Computed values

aqueous species Zr(C3H4O3)(H2O)6²⁺, square antiprismatic, singlet, ligand bound by 1 alcohol O and 1 carboxyl O; ligand, in any protonation state: L-lactate
functional: B3LYP-D4/C-PCM with no outer waters
bond length from Zr to the ligand's alcohol O: 1.977 Å
bond length from Zr to the ligand's carboxyl O: 2.146 Å
shortest bond length from Zr to water: 2.256 Å
longest bond length from Zr to water: 2.360 Å